Calculated properties

## Ni2Cu3Al3 [P-62m], Ga substituting for Al, 1 in 9
SevenNet-0 (machine-learned potential) results
energy of substitution: 0.47 eV

## 1T-TiSe2, lead at the titanium position (Pb_Ti), 1-in-9 replacement
r²SCAN results
remark: doubtful: it includes the strain energy of another functional's geometry
energy of substitution: 4.18 eV

## FeB4 [Pnnm], Cu substituting for Fe, 1 in 8
optB88-vdW results
remark: doubtful: it includes the strain energy of another functional's geometry
energy of substitution: 3.17 eV

## δ-WN [P-6m2], Se substituting for N, 1 in 18
HSE06 results
remark: doubtful: the cells may differ in a second way, such as a distortion that only some of them made, so their differences needn't come from the stated change
energy of substitution: 3.93 eV

## AgAlO2 [Pna21], bromine at the oxygen position (Br_O) (2-fold site), 1-in-16 replacement
r²SCAN results
energy of substitution: 3.54 eV

## alpha-Zn3V2O8, mercury at the zinc position (Hg_Zn) (site 2 of 2), 1-in-6 replacement
r2SCAN+D3(BJ)-ATM results
energy of substitution: 3.28 eV

## La2Rh4GaSn3 [C222], lead at the tin position (Pb_Sn) (4-fold site), 1-in-9 replacement
HSE06 results
remark: doubtful: it includes the strain energy of another functional's geometry
energy of substitution: 0.89 eV

## ScAsS3 [Pnma], tin at the arsenic position (Sn_As), 1-in-8 replacement
HSE06+D3(BJ) results
remark: doubtful: it includes the strain energy of another functional's geometry
energy of substitution: -0.45 eV

## Sr2Cu3InSn4 [C222], calcium at the strontium position (Ca_Sr), 1-in-6 replacement
MACE-MPA-0 (machine-learned potential) results
energy of substitution: 0.31 eV

## Sr3Cu2Zn2As4 [P-3m1], Ni substituting for Cu, 1 in 6
r²SCAN results
energy of substitution: 0.23 eV

## Ba2LaTi3O9 [P2/m], Mo substituting for Ti (site 2 of 2), 1 in 6
PBEsol results
energy of substitution: 3.70 eV

## BaZrO3 [I4/mcm], yttrium at the barium position (Y_Ba), 1-in-8 replacement
PBEsol results
energy of substitution: 1.27 eV